When SnGe3C2 (#8) (under 4 GPa) is calculated with r2SCAN, the first-shell Ge bond distance (max.) is 2.038 Å and the volumetric change is -3.662 %.
We ran PBEsol on Pt2YBa (#123) and found that its mean atomic volume is 23 Å³/atom.